DFT results

rhombohedral Ba2AsI [R-3m, #166] by r²SCAN+rVV10 -> volume 41.2 Å³/atom
rhombohedral W5AlC6 [R-3m, #166] by PBE -> volume 10.3 Å³/atom
tetragonal Ta9Os5Rh2 [I4/mmm, #139] by PBE -> volume 16.4 Å³/atom
Mo2AlC MAX phase [P63/mmc] by r2SCAN -> volume 13.2 Å³/atom
hexagonal Ta3N2 [P63/mcm, #193] by r2SCAN -> volume 12.6 Å³/atom
monoclinic Rb2MgSiS4 [C2, #5] by r²SCAN+rVV10 -> volume 28.0 Å³/atom
trigonal KRe2N5 [P31m, #157], spin polarization neglected by r²SCAN+rVV10 -> volume 16.8 Å³/atom
tetragonal ThCuPO [P4/nmm, #129] by r2SCAN -> volume 15.7 Å³/atom
triclinic Hf3Ta2O11 [P-1, #2] by r2SCAN -> volume 11.6 Å³/atom
orthorhombic VMnB2 [Amm2, #38] by r2SCAN -> volume 8.8 Å³/atom
U2Al3C4 [P63/mmc] by r2SCAN -> volume 13.2 Å³/atom
monoclinic Cr2TaO6 [C2/m, #12] by r²SCAN+U+rVV10 -> volume 10.3 Å³/atom